Simulation summary

Ir3V(10-10) surface in P63/mmc, 9.4 Å thick layer by DFT-PBEsol -> density of electronic states g(E) within roughly 0.2 eV on either side of the Fermi level 0.755 states/eV per atom